| compound | system | theory | remark | result |
|---|---|---|---|---|
| adsorbate-free AlN(10$\bar{1}$0) | ordered monolayer of the amine C12H27N (R-NH2 → RNH2*, R = dodecyl), 2-molecule cell, 4.32 molecules/nm² | optB88-vdW on rev-vdW-DF2 geometries | not checked against measurements; protons moved, so the layer isn't quite the equation's product | energy change per molecule on reaction of the gas with the uncoated surface (negative if energy is released) -3.77 eV |
| bare Pt(111) substrate | ordered monolayer of the sulfonic acid C6H6O3S (R-SO3H → RSO3* + ½ H2, R = phenyl), 1-molecule cell, 3.75 molecules/nm² | rev-vdW-DF2 | not checked against measurements; includes a rearrangement of the surface | energy change per molecule on reaction of the gas with the uncoated surface (negative if energy is released) -0.66 eV; monolayer formation energy per unit area from the uncoated surface and the gas (negative if favourable) -2.5 eV/nm² |
| bare Al(111) substrate | ordered monolayer of C6H6O (R-OH → RO* + ½ H2, R = phenyl), 1-molecule cell, 3.63 molecules/nm² | optB88-vdW on rev-vdW-DF2 geometries | not checked against measurements; a thicker slab binds a little more weakly | energy change per molecule on reaction of the gas with the uncoated surface (negative if energy is released) -1.59 eV |
| bare wurtzite ZnO(10$\bar{1}$0) | ordered monolayer of the carboxylic acid C12H24O3 (R-COOH → RCOO* + H*, R = 11-hydroxyundecyl, H* on a surface anion), 2-molecule cell, 3.98 molecules/nm² | r2SCAN+rVV10 on rev-vdW-DF2 geometries | not checked against measurements | energy change per molecule on reaction of the gas with the uncoated surface (negative if energy is released) -3.19 eV |
| bare NiAl(110) | ordered monolayer of the thiol C7H8S (R-SH → RS* + ½ H2, R = benzyl), 3.46 molecules per nm², 2 per cell | BEEF-vdW on rev-vdW-DF2 geometries | not checked against measurements | energy change per molecule on reaction of the gas with the uncoated surface (negative if energy is released) -1.22 eV; bare-surface work function Φ$_0$ 4.89 eV |
| adsorbate-free GaN(10$\bar{1}$0) | ordered monolayer of the amine C6H7N (R-NH2 → RNH2*, R = phenyl), 2-molecule cell, 4.06 molecules/nm² | optB88-vdW on rev-vdW-DF2 geometries | not checked against measurements; protons moved, so the layer isn't quite the equation's product | energy change per molecule on reaction of the gas with the uncoated surface (negative if energy is released) -2.61 eV |
| bare Ni(111) substrate | ordered monolayer of the phosphonic acid C6H7O3P (R-PO(OH)2 → RPO3* + H2, R = phenyl), 1-molecule cell, 3.21 molecules/nm² | BEEF-vdW on rev-vdW-DF2 geometries | not checked against measurements | energy change per molecule on reaction of the gas with the uncoated surface (negative if energy is released) -0.60 eV; bare-surface work function Φ$_0$ 5.28 eV |
| bare W(110) substrate | ordered monolayer of the phosphonic acid C7H9O3P (R-PO(OH)2 → RPO3H* + ½ H2, R = benzyl), 2-molecule cell, 4.72 molecules/nm² | r2SCAN+rVV10 on rev-vdW-DF2 geometries | not checked against measurements | energy change per molecule on reaction of the gas with the uncoated surface (negative if energy is released) -3.24 eV; bare-surface work function Φ$_0$ 5.01 eV |
| bare Rh(111) substrate | ordered monolayer of C6H6O (R-OH → RO* + ½ H2, R = phenyl), 1-molecule cell, 3.22 molecules/nm² | BEEF-vdW on rev-vdW-DF2 geometries | not checked against measurements | energy change per molecule on reaction of the gas with the uncoated surface (negative if energy is released) -0.25 eV; bare-surface work function Φ$_0$ 5.37 eV |
| adsorbate-free ZrN(100) | ordered monolayer of the amine C12H27N (R-NH2 → RNH2*, R = dodecyl), 1-molecule cell, 4.77 molecules/nm² | optB88-vdW on rev-vdW-DF2 geometries | not checked against measurements | energy change per molecule on reaction of the gas with the uncoated surface (negative if energy is released) -2.27 eV |
| adsorbate-free RuO$_2$(110) | ordered monolayer of the phosphonic acid C12H27O3P (R-PO(OH)2 → RPO3H* + H*, R = dodecyl, H* on a surface anion), 1-molecule cell, 2.55 molecules/nm² | r2SCAN+rVV10 on rev-vdW-DF2 geometries | not checked against measurements; r2SCAN+rVV10's magnetism here may be an artefact; without spin, though the layer may be magnetic | energy change per molecule on reaction of the gas with the uncoated surface (negative if energy is released) -4.70 eV |
| hexagonal 4H-SiC(0001) with one OH per top-layer Si | ordered monolayer of the aminosilane C10H17NSi (O-H* + R-SiMe2(NMe2) → O-SiMe2R* + HNMe2, R = phenyl), 2-molecule cell, 3.05 molecules/nm² | rev-vdW-DF2 | not checked against measurements; on the hexagonally stacked one of this polytype's two terraces | energy change per molecule on reaction of the gas with the uncoated surface (negative if energy is released) 0.00 eV; monolayer formation energy per unit area from the uncoated surface and the gas (negative if favourable) 0.0 eV/nm² |